Calculated properties

orthorhombic Ba1 Mg2 O3 (Immm, orthorhombic) | r2SCAN meta-GGA | formation energy from the elements: -2.85 eV/atom
SnMoO4 (Cmmm) | r2SCAN meta-GGA | formation energy from the elements: -1.90 eV/atom
tetragonal Ba3 Br2 Er2 O5 (I4/mmm, tetragonal) | r2SCAN meta-GGA | formation energy from the elements: -3.27 eV/atom
CsCl-type GdAl (Pm$\bar{3}$m, cubic) | r2SCAN meta-GGA | formation energy from the elements: -0.40 eV/atom
Y12Zr12ON18 (C2/m), no spin | r2SCAN meta-GGA | formation energy from the elements: -1.76 eV/atom
rhombohedral Cu12 Dy2 Ga5 (R$\bar{3}$m, rhombohedral) | r2SCAN meta-GGA | formation energy from the elements: -0.24 eV/atom
BeSiP2 (I-42d) | r2SCAN meta-GGA | formation energy from the elements: -0.45 eV/atom
monoclinic S6 Y5 (C2/m, monoclinic) | r2SCAN meta-GGA | formation energy from the elements: -2.37 eV/atom
rhombohedral ordered Mg$_{0.5}$Zn$_{0.5}$Se (R3m, rhombohedral) | HSE06 hybrid DFT | formation energy from the elements: -1.13 eV/atom
BaNi2Cu3 (Cmcm) | r2SCAN meta-GGA | formation energy from the elements: 0.01 eV/atom
trigonal Mn2 Se6 Ti1 (P$\bar{3}$m1, trigonal) | r²SCAN+rVV10 | formation energy from the elements: -0.89 eV/atom
tetragonal Ag1 Cu1 Hg1 S4 Si1 (I$\bar{4}$, tetragonal) | r²SCAN+rVV10 | formation energy from the elements: -0.45 eV/atom
rhombohedral Au2 Cs1 Na6 (R$\bar{3}$m, rhombohedral) | r²SCAN+rVV10 | formation energy from the elements: -0.10 eV/atom
monoclinic ordered Sr$_{0.875}$Ca$_{0.125}$Nb$_{2}$O$_{4}$ (Cm, monoclinic) | r²SCANh | formation energy from the elements: -2.91 eV/atom
monoclinic Ge1 P15 Pd48 (Cm, monoclinic) | r2SCAN meta-GGA | formation energy from the elements: -0.50 eV/atom
hexagonal Co1 Nb3 Se8 (P$\bar{6}$m2, hexagonal) | r²SCAN+rVV10 | formation energy from the elements: -0.78 eV/atom
cubic Zn3 Zr1 (Pm$\bar{3}$m, cubic), spin-paired calculation | r2SCAN meta-GGA | formation energy from the elements: -0.28 eV/atom
cubic Ba2 Mg1 O6 Te1 (Fm$\bar{3}$m, cubic) | HSEsol | formation energy from the elements: -2.45 eV/atom
orthorhombic Ga1 N1 O2 Zn2 (Cmc2$_{1}$, orthorhombic) | r²SCAN+rVV10 | formation energy from the elements: -1.33 eV/atom
tetragonal Ba2 Co1 F6 (I4/mmm, tetragonal) | r2SCAN meta-GGA | formation energy from the elements: -3.54 eV/atom
monoclinic Mn1 O4 V1 (C2/c, monoclinic) | r²SCAN+U | formation energy from the elements: -2.21 eV/atom
orthorhombic Ge3 Li1 P3 (Pmc2$_{1}$, orthorhombic) | r2SCAN meta-GGA | formation energy from the elements: -0.21 eV/atom
monoclinic Mg2 N3 V1 (C2/c, monoclinic) | r2SCAN meta-GGA | formation energy from the elements: -1.01 eV/atom
orthorhombic Cu2 In2 Mg1 S5 (C222$_{1}$, orthorhombic) | r2SCAN meta-GGA | formation energy from the elements: -0.83 eV/atom